GGA-PBEsol predicts that Cs2ThPbSeS3 (space group Pm) has a formation energy of -1.39 eV per atom.